Calculated properties

## ilmenite-type LiNbO3 (R-3), Ni substituting for Li, 1 in 8
r2SCAN results
unit-cell edge length a: 5.203 Å
c lattice constant: 14.16 Å
average nearest-neighbor distance at the 6-coordinate dopant site: 2.121 Å
atomic volume change ΔΩ/Ω0: -0.672 %

## Ca2Zn3Ga4Al (P-4m2, No. 115), Va_{Zn}⁰ (5-fold site), 40-site supercell
r2SCAN results
average nearest-neighbor outward relaxation at the defect site: -0.096 Å
largest host-atom relaxation distance: 0.118 Å

## La2FeGe4 (Amm2, No. 38), Va_{Ge}⁰ (site 1 of 4), 35-atom cell, chemical potentials of the pure elements
r2SCAN results
remark: doubtful
defect formation energy: 1.35 eV

## Ba3Ca3AsP5 (R3)
PBEsol results
formation enthalpy: -1.08 eV atom⁻¹

## Co3NiGe8 (C2, No. 5)
BEEF-vdW results
DOS within ~0.4 eV of EF: 0.339 states/eV per atom

## Cd5ZnS6 (R3, No. 146), Va_{Cd}⁰ (site 3 of 3), 24-atom cell, chemical potentials of the pure elements
PET-OMat-S (machine-learned potential) results
defect formation energy: 3.93 eV

## Sn3GeO8 (Immm), (010) surface, 9.9 Å film
PBEsol results
VBM depth below vacuum: 7.19 eV

## (001) Ti5MnPt6 surface (Immm, No. 71), 11.8 Å slab
SevenNet-0 (machine-learned potential) results
surface energy σ: 1.38 J/m^2

## Pt2PdNi5 (R3m, No. 160)
PBEsol results
DOS within ~0.4 eV of EF: 1.457 states/eV per atom
spin polarization near the Fermi level: -59.38 %
largest atomic spin magnetic moment: 0.771 Bohr magnetons

## Cr2GaC MAX phase, Li_{Ga}, 1/8 substitution
PBEsol results
ΔE_sub: 0.53 eV

## Sn2PtS6 (C2/m, No. 12), 2D form, 2L
HSE12 results
electron effective mass: 0.63 m0

## (11-20) Mo2C surface (R-3m, No. 166), 10.4 Å slab
HISS results
DOS within ~0.2 eV of EF: 0.526 states/eV per atom

## InGaAsSb (Pmn21), Ge substituting for Ga, 1 in 8
HSE06 results
ΔE_sub: 1.42 eV

## YPt2Ni3 (P6/mmm, No. 191), Dy_{Y}, 1/6 substitution
PBEsol results
DOS within ~0.4 eV of EF: 1.194 states/eV per atom
spin polarization near the Fermi level: -20.69 %
largest atomic spin magnetic moment: 4.808 Bohr magnetons

## GdLa2O3, (10-10) slab, approximately 9 Å thick, indexed in the ordered unit cell, with Lu on the outermost La sites
HSE06 results
DOS within ~0.2 eV of EF: 0.172 states/eV per atom
spin polarization near the Fermi level: -6.58 %
largest atomic spin magnetic moment: 7.014 Bohr magnetons

## BaPtN (P4_2/mmc, No. 131), Va_{N}⁰, 24-site supercell
r2SCAN results
DOS within ~0.4 eV of EF: 0.373 states/eV per atom

## BiTaO4 (P-1, No. 2), Sr_{Ta} (site 1 of 2), 1/4 substitution
r2SCAN results
ΔE_sub: 6.46 eV

## PbSbO2I (P21/m), (110) surface, 11.0 Å film
HSE06 results
CBM depth below vacuum: 3.20 eV

## PtAg3 (C2/m), (010) surface, 8.5 Å film
HSE06 results
remark: doubtful
DOS within ~0.2 eV of EF: 0.178 states/eV per atom

## Al2SiSe (I-42d)
PET-OMAD-S+D3(BJ) (machine-learned potential) results
bulk modulus K: 65 GPa

## Rh4CuNiAl6 (C2/m, No. 12)
PBEsol results
bulk modulus K: 188 GPa

## Ti2GeO6 (P4_2/mnm, No. 136)
HSE06 results
calculated bandgap energy: 3.02 eV

## Fe5Co4Ge (C2/m, No. 12)
PBEsol results
remark: doubtful: two programs disagree under PBEsol
DOS within ~0.2 eV of EF: 0.612 states/eV per atom

## CaY2O2 (I4/mmm), (101) surface, 11.3 Å film
PBEsol results
surface energy σ: 0.79 J/m^2

## Ge3Si6C (R3m, No. 160)
PBEsol results
formation enthalpy: 0.22 eV atom⁻¹

## (010) Ca2PF surface (Pmmn, No. 59), 4.2 Å slab
TASK results
VBM depth below vacuum: 1.87 eV

## (100) HfAsP surface (P4/nmm, No. 129), 7.2 Å slab
r2SCAN results
surface energy σ: 1.48 J/m^2

## (110) NbMoN surface (P4/nmm, No. 129), 8.7 Å slab
HSE06 results
remark: doubtful: it includes the strain energy of another functional's geometry
surface energy σ: 2.47 J/m^2

## (10-10) Fe2Co3Ge surface (P-3m1, No. 164), 3.4 Å slab
HISS results
DOS within ~0.2 eV of EF: 0.206 states/eV per atom
spin polarization near the Fermi level: 37.57 %

## ZnCrAlS4 (Imma, No. 74), Al_{Zn}⁰, 28-site supercell
PBEsol+U results
net spin magnetisation per cell: 13 Bohr magnetons
largest atomic spin magnetic moment: 3.418 Bohr magnetons

## (100) TaIr2Cu surface (I4/mmm, No. 139), 7.9 Å slab
PBEsol results
E_vac − EF: 4.85 eV

## Sc2HfGe2 (P4/mbm)
PET-OMAD-S (machine-learned potential) results
average volume per atom: 19.0 Å3/atom